Within r²SCAN+D3(BJ)-ATM, HfTe6VZr (R3) (remark: doubtful: it includes the strain energy of another functional's geometry) is found to have an E_f of -0.81 eV per atom.
Within OFR2, Ga8Sn (I4/mmm) (remark: doubtful: it includes the strain energy of another functional's geometry) is found to have an E_f of 0.13 eV per atom.
Within PBEsol, FeGa2Ni5 (I4/mmm) is found to have an E_f of -0.22 eV per atom.
Ta2Mo5 (R-3m) was studied in MACE-MPA-0 (machine-learned potential), where its E_f equals -0.14 eV per atom.
Within r2SCAN, MnRhCoGa (F-43m) is found to have an E_f of -0.45 eV per atom.
Within r2SCAN, AlCo5Ir4Pt2 (I4/mmm) (remark: doubtful) is found to have an E_f of -0.15 eV per atom.
Within r2SCAN, IrPt3Si4 (Pm) is found to have an E_f of -0.74 eV per atom.
AgCl5FTe (I4mm) was studied in PET-MAD-S 1.6 (machine-learned potential), where its E_f equals -0.77 eV per atom.
Within PBEsol+D3, AsBiIn4PSb (Pm) is found to have an E_f of -0.06 eV per atom.
Within PBEsol, Ba3Bi2Na3Sb (P-62m) is found to have an E_f of -0.81 eV per atom.
Within MACE-MPA-0 (machine-learned potential), HfS2 (Fd-3m) is found to have an E_f of -1.57 eV per atom.
CoMo5Ta6 (Immm) was studied in PBEsol, where its E_f equals -0.18 eV per atom.